DFT results

the gas-phase dissociative electron attachment e⁻ + AsO(OH) → As(OH)⁻ + O by PBE0-D3(BJ)//ωB97X-D3(BJ) (remark: not checked against measurements) => thermochemical threshold at 0 K 4.64 eV
gas-phase dissociative ionisation to a cation made up of loosely bound fragments (SnH2(CF3) + e⁻ → SnH2⁺ + CF3 + 2e⁻) by ωB97M-V//ωB97X-D3(BJ) (remark: not checked against measurements) => thermochemical threshold at 0 K 9.43 eV
the gas-phase dissociative ionization e⁻ + HfF(NH3) → HfF + NH3⁺ + 2 e⁻ by r²SCAN-D4//ωB97X-D3(BJ) (remark: not checked against measurements) => thermochemical threshold at 0 K 10.92 eV
gas-phase dissociative ionization e⁻ + GaMe3(NH3) → GaMe3 + NH3⁺ + 2 e⁻ by CCSD(T)//ωB97X-D3(BJ) (remark: not checked against measurements) => thermochemical threshold at 0 K 10.83 eV